Relaxed structures from a DFT study of As on Si's site at the Si core of the 90° Shockley partial in SiC (F-43m)

They can include metastable forms and reference structures, such as a clean host or a free molecule. Learned potentials proposed many of the starting structures, and made any amorphous part.

The defect in the dipole's cell (AsC288Si287, charge +1), relaxed in r2SCAN:
576
Lattice="15.0888 -15.1411 0.0158 16.9147 15.1411 -0.0209 0 0 12.3218" pbc="T T T"
Si 17.453 -12.282 0.014
C 12.054 -10.414 0.01
Si 13.835 -9.777 0.009
C 8.443 -7.881 0.016
C 13.824 -7.883 0.006
Si 15.608 -7.253 0.006
C 15.645 -5.363 0.005
C 20.928 -5.38 0.006
Si 22.701 -4.785 0.023
Si 6.6 -4.703 0.013
Si 17.433 -4.733 0.003
C 22.753 -2.9 0.024
C 27.845 -2.917 0.007
C 6.526 -2.806 0.008
C 12.196 -2.823 0.001
C 17.539 -2.845 0.001
Si 2.87 -2.2 0.014
Si 14.037 -2.198 0.003
C 2.62 -0.31 0.031
C 14.294 -0.314 0.004
Si 0.806 0.322 0.003
Si 6.052 0.372 0.038
C 16.278 2.211 -0.002
C 27.268 2.158 0.005
Si 18.081 2.843 -0.006
Si 29.042 2.83 -0.007
Si 12.828 2.901 0
C 18.153 4.733 0
C 23.549 4.683 0.028
C 12.867 4.765 0.006
Si 25.351 5.33 0.004
Si 14.631 5.379 0.003
Si 19.95 5.353 0.005
C 9.34 7.243 -0.003
C 14.636 7.255 0.006
C 19.966 7.253 0.002
Si 11.105 7.854 0.02
Si 16.4 7.887 0
Si 21.755 7.884 0.007
C 11.081 9.715 0.047
C 16.362 9.774 -0.004
C 21.73 9.789 -0.004
Si 12.827 10.356 0.005
Si 18.125 10.407 -0.007
C 18.029 12.298 -0.015
Si 14.469 12.907 -0.018
Si 10.923 0.502 0.14
Si 23.544 2.756 0.065
Si 24.523 -2.323 0.17
C 25.057 -0.499 0.606
Si 8.819 0.508 1.171
C 26.59 -0.493 1.316
C 9.409 -2.732 1.449
C 13.052 -12.935 1.546
C 14.738 -10.406 1.548
C 20.031 -10.366 1.531
Si 16.504 -9.77 1.548
C 11.13 -7.886 1.547
C 16.492 -7.885 1.545
C 21.776 -7.881 1.538
Si 12.93 -7.254 1.548
Si 18.261 -7.249 1.545
C 12.967 -5.352 1.547
C 18.293 -5.369 1.544
C 7.55 -5.298 1.548
Si 20.068 -4.752 1.546
Si 9.368 -4.665 1.508
Si 14.773 -4.73 1.546
C 20.15 -2.869 1.54
C 14.88 -2.837 1.548
Si 11.342 -2.152 1.527
Si 16.698 -2.204 1.54
C 22.172 -0.381 1.489
C 16.937 -0.318 1.526
Si 18.763 0.311 1.498
Si 30.171 0.312 1.51
C 3.26 2.229 1.533
C 13.648 2.22 1.541
C 18.961 2.199 1.528
C 8.449 2.319 1.466
Si 20.796 2.804 1.533
Si 4.978 2.908 1.522
Si 15.428 2.851 1.54
Si 10.204 2.951 1.526
C 15.495 4.737 1.542
C 20.846 4.709 1.542
C 26.244 4.667 1.539
C 10.22 4.796 1.539
Si 6.696 5.406 1.51
Si 11.991 5.383 1.545
Si 17.276 5.368 1.541
C 17.29 7.259 1.541
C 22.667 7.252 1.549
Si 13.748 7.874 1.547
Si 19.07 7.889 1.54
C 13.713 9.75 1.548
C 19.04 9.787 1.536
Si 15.461 10.395 1.536
Si 20.819 10.427 1.536
C 15.37 12.28 1.523
Si 17.106 12.929 1.523
C 16.888 14.821 1.517
Si 14.812 -12.295 1.55
Si 11.131 -9.804 1.552
Si 23.547 -7.291 1.551
Si 7.545 -7.234 1.559
C 23.542 -5.445 1.559
Si 25.292 -4.837 1.625
C 3.824 -2.814 1.555
Si 21.925 -2.271 1.554
Si 26.965 -2.329 1.555
Si 5.608 -2.152 1.571
C 5.337 -0.261 1.614
C 11.757 -0.299 1.59
Si 3.476 0.344 1.565
Si 13.504 0.329 1.56
Si 26.268 2.727 1.552
Si 22.654 5.327 1.567
C 11.989 7.244 1.556
C 25.263 -2.994 1.715
C 24.384 2.108 1.656
Si 23.92 0.233 1.869
C 9.091 -0.278 2.891
Si 8.6 -2.107 3.022
C 29.278 -0.336 3.01
Si 21.341 0.269 3.019
Si 27.4 0.265 2.963
Si 7.579 2.951 3.016
C 7.58 4.802 3.042
C 15.714 -12.927 3.088
Si 17.461 -12.285 3.092
C 12.05 -10.422 3.088
C 17.395 -10.402 3.087
Si 13.833 -9.782 3.087
Si 19.148 -9.758 3.082
C 8.442 -7.884 3.096
C 13.824 -7.887 3.086
C 19.132 -7.888 3.083
Si 15.608 -7.256 3.085
Si 20.895 -7.272 3.08
Si 10.237 -7.232 3.084
C 15.646 -5.366 3.084
C 20.904 -5.416 3.085
C 10.257 -5.302 3.071
Si 22.67 -4.844 3.092
Si 12.082 -4.705 3.087
Si 17.432 -4.735 3.083
Si 6.651 -4.643 3.094
C 22.676 -3.019 3.089
C 27.848 -2.903 3.102
C 12.164 -2.805 3.096
C 17.536 -2.848 3.08
C 6.645 -2.671 3.092
Si 2.863 -2.201 3.088
Si 14.027 -2.191 3.091
Si 19.327 -2.223 3.077
C 2.623 -0.308 3.086
C 14.297 -0.308 3.112
C 19.547 -0.335 3.056
Si 0.819 0.323 3.069
Si 10.868 0.348 3.092
Si 16.107 0.324 3.086
C 11.015 2.237 3.059
C 16.285 2.212 3.078
C 21.659 2.157 3.096
C 27.243 2.164 3.064
C 5.823 2.35 3.068
Si 18.088 2.841 3.073
Si 29.031 2.819 3.06
Si 12.793 2.856 3.076
C 12.846 4.735 3.083
C 18.159 4.735 3.078
C 23.546 4.681 3.128
Si 25.352 5.327 3.086
Si 9.344 5.402 3.074
Si 14.62 5.364 3.082
Si 19.957 5.357 3.082
C 14.628 7.244 3.085
C 9.338 7.253 3.083
C 19.976 7.264 3.08
Si 11.108 7.849 3.102
Si 16.396 7.882 3.08
Si 21.771 7.902 3.085
C 11.09 9.7 3.129
C 16.359 9.77 3.076
C 21.762 9.828 3.075
Si 12.826 10.359 3.094
Si 18.122 10.404 3.073
C 18.024 12.295 3.064
Si 14.463 12.916 3.055
Si 6.015 0.501 3.217
Si 23.533 2.757 3.185
Si 24.357 -2.347 3.267
C 23.844 -0.513 3.732
Si 8.11 0.512 4.25
C 22.305 -0.502 4.404
C 26.734 -0.38 4.547
C 8.44 2.321 4.549
C 13.037 -12.938 4.622
Si 14.805 -12.3 4.626
C 14.734 -10.409 4.628
C 20.03 -10.364 4.631
Si 11.149 -9.781 4.629
Si 16.502 -9.773 4.627
C 11.14 -7.872 4.623
C 16.489 -7.888 4.626
C 21.778 -7.88 4.621
Si 18.258 -7.254 4.623
Si 23.547 -7.281 4.637
Si 7.543 -7.236 4.636
Si 12.935 -7.249 4.625
C 12.972 -5.352 4.622
C 18.288 -5.376 4.624
C 23.544 -5.428 4.645
C 7.549 -5.302 4.632
Si 20.061 -4.766 4.623
Si 9.365 -4.666 4.623
Si 14.776 -4.73 4.624
C 20.136 -2.893 4.621
C 3.805 -2.834 4.622
C 14.886 -2.841 4.624
C 9.401 -2.734 4.62
Si 21.907 -2.328 4.611
Si 26.959 -2.272 4.632
Si 5.572 -2.152 4.625
Si 16.7 -2.204 4.621
C 16.94 -0.319 4.621
Si 3.413 0.335 4.644
Si 13.44 0.341 4.647
Si 18.744 0.315 4.603
Si 30.149 0.309 4.569
C 3.254 2.228 4.622
C 13.636 2.222 4.62
C 18.949 2.205 4.617
Si 15.425 2.847 4.617
Si 20.776 2.819 4.621
Si 26.338 2.807 4.637
Si 4.975 2.912 4.617
Si 10.197 2.904 4.597
C 15.493 4.735 4.621
C 20.839 4.72 4.627
C 26.279 4.712 4.622
C 10.216 4.768 4.609
Si 22.647 5.339 4.649
Si 6.699 5.404 4.593
Si 11.986 5.372 4.626
Si 17.275 5.364 4.619
C 11.987 7.236 4.638
C 17.289 7.255 4.62
C 22.664 7.258 4.63
Si 13.748 7.868 4.627
Si 19.069 7.884 4.619
C 13.715 9.741 4.627
C 19.036 9.779 4.613
Si 15.461 10.395 4.615
Si 20.812 10.417 4.613
C 15.368 12.286 4.601
Si 17.106 12.93 4.601
C 16.887 14.823 4.582
Si 25.301 -4.825 4.684
C 25.278 -2.974 4.74
Si 11.297 -2.155 4.651
C 5.158 -0.287 4.68
C 11.573 -0.27 4.695
C 24.557 2.142 4.741
Si 24.988 0.259 4.954
C 7.827 -0.283 5.965
Si 21.514 0.26 6.048
Si 8.321 -2.141 6.093
C 19.635 -0.338 6.102
C 29.36 -0.339 6.125
Si 27.566 0.264 6.081
C 21.69 2.158 6.138
C 5.877 2.255 6.144
Si 7.591 2.94 6.098
C 7.579 4.791 6.128
Si 9.347 5.391 6.147
C 18.028 12.297 6.145
Si 14.469 12.907 6.143
C 15.707 -12.927 6.17
Si 17.452 -12.282 6.168
C 12.054 -10.414 6.171
C 17.395 -10.397 6.168
Si 13.835 -9.777 6.17
Si 19.146 -9.74 6.161
C 8.443 -7.881 6.177
C 13.824 -7.883 6.167
C 19.138 -7.87 6.164
Si 15.608 -7.253 6.167
Si 20.907 -7.252 6.161
Si 10.241 -7.241 6.164
C 15.645 -5.363 6.166
C 20.928 -5.381 6.167
C 10.271 -5.326 6.151
Si 22.701 -4.785 6.183
Si 6.6 -4.702 6.17
Si 12.092 -4.717 6.162
Si 17.433 -4.733 6.164
C 22.753 -2.9 6.185
C 27.845 -2.917 6.168
C 6.525 -2.807 6.164
C 12.195 -2.824 6.161
C 17.539 -2.845 6.162
Si 2.868 -2.201 6.168
Si 14.036 -2.198 6.163
Si 19.338 -2.22 6.153
C 2.61 -0.311 6.189
C 14.294 -0.314 6.164
Si 0.801 0.322 6.162
Si 16.095 0.323 6.152
Si 6.057 0.366 6.153
C 16.278 2.211 6.159
C 27.268 2.158 6.166
C 11.073 2.346 6.153
Si 18.081 2.843 6.155
Si 23.544 2.756 6.226
Si 29.042 2.83 6.154
Si 12.828 2.9 6.16
C 18.153 4.733 6.161
C 23.549 4.683 6.189
C 12.867 4.765 6.166
Si 25.351 5.33 6.165
Si 14.631 5.378 6.163
Si 19.95 5.353 6.165
C 9.34 7.243 6.158
C 14.636 7.255 6.167
C 19.966 7.252 6.163
Si 11.105 7.854 6.18
Si 16.4 7.887 6.16
Si 21.755 7.884 6.167
C 11.081 9.715 6.208
C 16.362 9.774 6.156
C 21.73 9.788 6.156
Si 12.827 10.356 6.166
Si 18.125 10.406 6.153
Si 24.523 -2.323 6.331
Si 10.921 0.502 6.297
C 25.057 -0.499 6.767
Si 8.822 0.511 7.323
C 26.59 -0.493 7.477
C 9.409 -2.729 7.611
C 22.172 -0.381 7.65
C 8.451 2.323 7.625
C 13.052 -12.935 7.707
Si 14.811 -12.294 7.71
C 14.738 -10.406 7.709
C 20.033 -10.368 7.694
Si 11.13 -9.804 7.712
Si 16.503 -9.769 7.707
C 11.13 -7.886 7.707
C 16.492 -7.884 7.706
C 21.776 -7.881 7.699
Si 12.93 -7.254 7.708
Si 23.548 -7.29 7.71
Si 7.545 -7.234 7.72
Si 18.261 -7.249 7.705
C 12.967 -5.352 7.708
C 18.293 -5.369 7.704
C 23.542 -5.445 7.72
C 7.55 -5.296 7.708
Si 20.068 -4.752 7.706
Si 9.368 -4.663 7.669
Si 14.773 -4.73 7.707
C 20.15 -2.869 7.701
C 3.82 -2.817 7.714
C 14.88 -2.836 7.709
Si 21.925 -2.271 7.714
Si 26.965 -2.329 7.715
Si 5.605 -2.175 7.72
Si 11.344 -2.154 7.687
Si 16.698 -2.204 7.7
C 5.305 -0.275 7.739
C 11.758 -0.301 7.749
C 16.937 -0.318 7.687
Si 3.448 0.348 7.718
Si 13.505 0.329 7.72
Si 18.763 0.311 7.659
Si 30.169 0.312 7.671
C 3.259 2.23 7.694
C 13.648 2.22 7.701
C 18.961 2.199 7.689
Si 26.268 2.727 7.713
Si 20.796 2.804 7.694
Si 4.973 2.911 7.66
Si 15.428 2.851 7.701
Si 10.208 2.952 7.683
C 15.495 4.737 7.703
C 20.846 4.709 7.703
C 26.244 4.667 7.7
C 10.221 4.797 7.699
Si 22.654 5.327 7.728
Si 6.698 5.408 7.665
Si 11.993 5.384 7.705
Si 17.276 5.367 7.701
C 11.989 7.244 7.717
C 17.29 7.259 7.702
C 22.667 7.252 7.71
Si 13.748 7.874 7.708
Si 19.07 7.888 7.701
C 13.713 9.75 7.709
C 19.039 9.785 7.696
Si 15.461 10.395 7.697
Si 20.817 10.423 7.694
C 15.37 12.28 7.684
Si 17.106 12.929 7.683
C 16.886 14.821 7.679
Si 25.292 -4.837 7.786
C 24.384 2.108 7.817
C 25.263 -2.994 7.876
Si 23.92 0.233 8.03
C 9.088 -0.271 9.061
Si 27.4 0.265 9.124
C 15.714 -12.926 9.249
C 12.05 -10.422 9.249
C 17.395 -10.401 9.248
Si 13.833 -9.781 9.248
Si 19.146 -9.756 9.242
C 13.824 -7.887 9.247
C 19.132 -7.888 9.244
Si 15.608 -7.255 9.246
Si 20.895 -7.271 9.241
Si 10.237 -7.233 9.245
C 15.646 -5.366 9.245
C 20.904 -5.416 9.246
C 10.257 -5.302 9.232
Si 12.083 -4.705 9.248
Si 17.432 -4.734 9.244
C 17.536 -2.848 9.241
Si 2.862 -2.203 9.249
Si 19.327 -2.223 9.238
Si 8.604 -2.11 9.184
C 2.622 -0.308 9.248
C 19.547 -0.335 9.217
C 29.277 -0.336 9.172
Si 0.814 0.324 9.231
Si 10.88 0.349 9.249
Si 16.108 0.324 9.247
Si 21.341 0.269 9.179
C 11.016 2.238 9.22
C 16.286 2.212 9.239
C 27.243 2.164 9.225
C 5.832 2.381 9.231
Si 18.088 2.841 9.234
Si 29.031 2.82 9.221
Si 12.796 2.857 9.236
Si 7.603 2.973 9.165
C 12.847 4.736 9.244
C 18.159 4.735 9.239
C 7.582 4.81 9.205
Si 25.352 5.327 9.247
Si 9.349 5.408 9.233
Si 14.621 5.364 9.243
Si 19.957 5.356 9.243
C 14.629 7.245 9.246
C 9.339 7.256 9.243
C 19.976 7.264 9.241
Si 16.396 7.882 9.241
Si 21.77 7.901 9.246
C 16.359 9.77 9.237
C 21.761 9.829 9.236
Si 18.122 10.404 9.234
C 18.025 12.295 9.225
Si 14.463 12.917 9.216
Si 17.458 -12.28 9.253
C 8.442 -7.883 9.257
Si 22.67 -4.844 9.253
Si 6.651 -4.647 9.254
C 22.676 -3.019 9.25
C 27.848 -2.903 9.263
C 12.165 -2.805 9.257
C 6.642 -2.664 9.252
Si 14.028 -2.192 9.252
C 14.297 -0.308 9.273
C 21.659 2.157 9.257
Si 23.533 2.757 9.346
C 23.546 4.682 9.289
Si 11.109 7.85 9.263
C 11.091 9.701 9.29
Si 12.827 10.359 9.255
Si 24.357 -2.347 9.428
As 6.075 0.484 9.362
C 23.844 -0.513 9.893
Si 8.213 0.514 10.467
C 22.305 -0.502 10.565
C 26.733 -0.38 10.709
Si 30.149 0.31 10.731
C 8.433 2.32 10.71
C 16.888 14.823 10.745
C 13.038 -12.938 10.783
Si 14.805 -12.299 10.789
C 14.734 -10.409 10.789
C 20.031 -10.36 10.791
Si 11.149 -9.781 10.79
Si 16.501 -9.772 10.789
C 11.14 -7.873 10.784
C 16.489 -7.887 10.787
C 21.778 -7.878 10.783
Si 18.258 -7.253 10.784
Si 23.548 -7.28 10.799
Si 7.543 -7.236 10.798
Si 12.936 -7.249 10.786
C 12.972 -5.352 10.783
C 18.288 -5.376 10.785
C 23.544 -5.428 10.806
C 7.549 -5.301 10.794
Si 20.061 -4.765 10.784
Si 25.301 -4.825 10.845
Si 9.366 -4.669 10.784
Si 14.777 -4.73 10.785
C 20.136 -2.893 10.782
C 3.805 -2.833 10.786
C 14.887 -2.841 10.785
C 9.402 -2.735 10.78
Si 21.907 -2.328 10.772
Si 26.959 -2.272 10.793
Si 5.574 -2.174 10.795
Si 11.301 -2.156 10.813
Si 16.701 -2.204 10.782
C 16.94 -0.319 10.782
Si 3.399 0.342 10.806
Si 13.443 0.342 10.809
Si 18.744 0.315 10.764
C 3.255 2.231 10.78
C 13.637 2.222 10.782
C 18.949 2.205 10.778
Si 15.426 2.848 10.778
Si 20.776 2.819 10.782
Si 26.338 2.807 10.798
Si 4.968 2.923 10.798
Si 10.207 2.908 10.758
C 15.493 4.735 10.782
C 20.839 4.72 10.788
C 26.279 4.712 10.782
C 10.214 4.768 10.77
Si 22.647 5.339 10.81
Si 6.699 5.408 10.758
Si 11.987 5.373 10.787
Si 17.275 5.365 10.78
C 11.986 7.236 10.799
C 17.289 7.255 10.781
C 22.664 7.259 10.791
Si 13.748 7.868 10.788
Si 19.069 7.884 10.781
C 13.715 9.742 10.788
C 19.036 9.779 10.774
Si 15.461 10.396 10.776
Si 20.812 10.415 10.776
C 15.369 12.286 10.763
Si 17.107 12.93 10.763
C 25.278 -2.974 10.901
C 5.155 -0.288 10.857
C 11.575 -0.269 10.855
C 24.557 2.142 10.902
Si 24.988 0.259 11.115
C 7.823 -0.284 12.115
Si 21.514 0.26 12.209
Si 27.566 0.264 12.242
C 15.709 -12.927 12.33
C 17.395 -10.397 12.329
Si 19.145 -9.738 12.327
C 19.137 -7.869 12.325
Si 20.906 -7.251 12.324
Si 10.241 -7.242 12.325
C 10.272 -5.328 12.312
Si 12.092 -4.717 12.323
Si 8.324 -2.152 12.256
Si 19.338 -2.22 12.314
C 19.635 -0.338 12.264
C 29.36 -0.339 12.287
Si 16.096 0.323 12.313
C 21.69 2.158 12.299
C 5.875 2.258 12.306
C 11.071 2.347 12.314
Si 7.587 2.943 12.273
C 7.579 4.792 12.289
Si 9.346 5.391 12.311
